First-principles data

crystal & symmetry & case & functional & remark & result & experiment \\
\hline
Zn15InS16 & P3m1 & - & DFT-PBEsol & doubtful: the moment doesn't fit the electron count, so bands are partly filled on this k-mesh & largest local magnetic moment (spin contribution) 0.114 μ_B & - \\
Rh2O3(II)-type indium sesquioxide (100) & - & 15.9 Å film & vdW-DF-C09 & - & electron affinity (EA) 5.02 eV & In2O3 (Ia-3): electron affinity 4.5 eV \\
YSc$_5$In$_2$N$_8$ & No. 160 & substitutional C impurity at the N site (C$_{\mathrm{N}}$) (site 7 of 8), 1 in 24 & r²SCAN+D3(BJ)-ATM & doubtful: the moment doesn't fit the electron count, so bands are partly filled on this k-mesh & calculated largest gap near E$_F$ 0.879 eV; calculated HOMO-LUMO gap 0.000 eV & - \\
Ti$_6$BGaSi & No. 174 & - & DFT-r2SCAN & - & alloy formation enthalpy from the P$\bar{6}$2m parent compounds Ti$_6$BSi$_2$ and Ti$_6$BGa$_2$ 0.910 meV/atom & - \\
Ge3N4 & I-43d & Ga substituting for Ge, 1 in 12 & revPBE & doubtful: it includes the strain energy of another functional's geometry & substitution energy 0.67 eV & - \\
trirutile lithium hexafluorotitanate (001) & - & 18.1 Å film & DFT-r2SCAN & - & E$_{surf}$ 0.31 J/m² & - \\
sodium tetrafluoroscandate & No. 166 & - & DFT-PBE & - & static dielectric constant κ 16.5 & - \\
AlFe$_2$Co$_3$ & No. 164 & - & EAM (force field) & - & polycrystalline shear modulus in the Voigt-Reuss-Hill approximation 65.86 GPa; isotropic Young's modulus in the Voigt–Reuss–Hill (VRH) scheme 174.2 GPa; Γ-point frequency of the computational cell's topmost phonon branch 362.2 cm^-1; alloy formation enthalpy from the Pm$\bar{3}$m parent compounds FeCo and AlCo -81.75 meV/atom & - \\